{"compound": "chalcopyrite ZnSiAs2", "space_group": "I-42d", "measured": "band gap 1.74 eV (chalcopyrite, 298 K, pseudodirect)", "method": "DFT (LDA)", "computed Eg [eV]": 1.00}
{"compound": "SnGeSi", "space_group": "Pmm2", "system": "ε = +1.5% along [001], all other strain components zero", "method": "DFT (PBE)", "computed Eg [eV]": 0.00}
{"compound": "ScZnInC₂", "space_group": "P4̄m2", "method": "DFT (PBEsol)", "computed Eg [eV]": 0.20}
{"compound": "baddeleyite-type HfO₂", "system": "under biaxial strain of +2.4% in the (001) plane, other dimensions fixed", "measured": "unstrained HfO2 (monoclinic, P21/c): band gap 5.7 eV", "method": "DFT (r2SCAN)", "computed Eg [eV]": 4.53}